Calculated properties

At the r²SCAN with HSE06 band edges level, Ga on top of InGaAs2(110) (remark: this method failed a lab check: a barrier's change between two contacts on one III–V crystal; this method failed a lab check: a barrier's change between two nitrides or other such compounds on Si or Ge) shows an n-type barrier height of 0.137 eV and a p-type barrier height of 0.382 eV.
According to r²SCAN+rVV10, hcp Lu(0001)/β-W(111) has an ideal work of separation of 4.36 J m-2, a d_min (film–substrate) of 2.90 Å and a contact potential Vc of -1.04 eV.
At the r²SCAN+rVV10 with HSE06 band edges level, Im-3 IrP3(100) on I4/mmm Ba2SnO4(001) shows a valence band discontinuity ΔEv (positive if higher in the film) of 3.83 eV and a conduction band discontinuity ΔEc (positive if higher in the film) of 0.105 eV.
At the r²SCAN+rVV10 level, the Rh(111)–CaCO3(10−14) interface (remark: this method failed a lab check: a work of adhesion's change between two substrates) shows an ideal work of separation of 0.810 J m-2, a W_adh (upper limit 2 × metal surface energy) of 0.812 J m-2 and an angle of contact of 134 degrees.
At the r²SCAN+rVV10 level, Pm-3m KZnF3(100) on Pm-3m RbHgF3(100) shows an ideal work of separation of 0.820 J m-2, a d_min (film–substrate) of 2.00 Å and an interface dipole (ID) of 0.802 eV.
According to r²SCAN+rVV10 with HSE06 band edges, R3m Sb2TeSe2(0001) on C2/c SrAl4O7(100) has a valence band discontinuity ΔEv (positive if higher in the film) of 1.64 eV and a conduction band discontinuity ΔEc (positive if higher in the film) of -3.45 eV.
At the r²SCAN+rVV10 level, Ir(111) on HfSiO4(100) (zircon structure) (remark: this method failed a lab check: a work of adhesion's change between two substrates) shows an ideal work of separation of 1.08 J m-2, a W_adh (upper limit 2 × metal surface energy) of 1.08 J m-2 and an angle of contact of 129 degrees.
According to r²SCAN+rVV10 with HSE06 band edges, a rhombohedral AgScO2(0001)/tetragonal AlInP2(100) [zincblende (110)] heterostructure, coincidence cell 3 has a valence band discontinuity ΔEv (positive if higher in the film) of -0.915 eV and a conduction band discontinuity ΔEc (positive if higher in the film) of 0.420 eV.